Computed values

the reaction CH3CHCHN(CH3)CH3* → N(CH3)2* + CH3CHCH* on Ni/Si-terminated NiSi(010) (axes b < a < c) / rev-vdW-DF2 / C-N distance in the transition state (breaking bond): 2.26 Å / magnitude of the transition state's imaginary frequency (rigid slab): 256 cm-1 / net Bader charge on the adsorbate in the transition state: -1.52 e / zero-point correction to the forward barrier: -0.16 eV